{"formula": "calcium copper oxide (CaCu2O3)", "sg": "#59", "case": "Pd-on-Cu substitution, sublattice concentration 1/16", "xc": "r2SCAN+SOC", "remark": "doubtful: it includes the strain energy of another functional's geometry", "ΔE_sub [eV]": 0.55}
{"formula": "tantalum disilicide", "sg": "#153", "case": "Ir-on-Ta substitution, sublattice concentration 1/9", "xc": "r2SCAN+rVV10", "ΔE_sub [eV]": 1.46}
{"formula": "Ir-Co-Al compound IrCo5Al2", "sg": "#38", "case": "Pd-on-Ir substitution, sublattice concentration 1/4", "xc": "PBEsol", "ΔE_sub [eV]": -0.01}
{"formula": "yttrium copper aluminum germanide (Y2Cu4AlGe3)", "sg": "#115", "case": "Zn-on-Al substitution, sublattice concentration 1/4", "xc": "vdW-DF", "remark": "doubtful: it includes the strain energy of another functional's geometry", "ΔE_sub [eV]": 0.14}
{"formula": "C54 titanium disilicide", "sg": "#70", "case": "Sn-on-Ti substitution, sublattice concentration 1/12", "xc": "HSE06", "remark": "doubtful: it includes the strain energy of another functional's geometry", "ΔE_sub [eV]": 5.25}
{"formula": "Ba-La-Pd-Sn compound Ba2LaPd4Sn3", "sg": "#21", "case": "Sr-on-Ba substitution, sublattice concentration 1/6", "xc": "PBEsol", "ΔE_sub [eV]": 0.03}
{"formula": "Hf-Ti-Al compound HfTi2Al4", "sg": "#139", "case": "Pb-on-Al substitution, sublattice concentration 1/16", "xc": "r²SCAN", "ΔE_sub [eV]": 1.10}
{"formula": "Zr2TaSiC4", "sg": "#156", "case": "Ga-on-Si substitution, sublattice concentration 1/4", "xc": "r2SCAN+SOC", "ΔE_sub [eV]": -0.01}
{"formula": "RhCo3PtAg", "sg": "Cm", "case": "Cu substituting for Ag, 1 in 6", "xc": "PBEsol", "ΔE_sub [eV]": -0.57}
{"formula": "Ti-W-Zn compound Ti3WZn2", "sg": "#123", "case": "Au-on-Zn substitution, sublattice concentration 1/8", "xc": "PBEsol", "ΔE_sub [eV]": -0.50}
{"formula": "strontium tungsten oxide", "sg": "#15", "case": "Ca-on-Sr substitution, sublattice concentration 1/4", "xc": "r²SCAN", "ΔE_sub [eV]": 0.23}
{"formula": "Rb2Po3", "sg": "#9", "case": "Cs-on-Rb substitution (site 2 of 2), sublattice concentration 1/12", "xc": "r²SCAN", "ΔE_sub [eV]": -0.07}